First-principles data

[r2SCAN] Co1 Sc1 Sn1 (P4/nmm): highest spin moment in any atom-centred sphere = 1.43 μB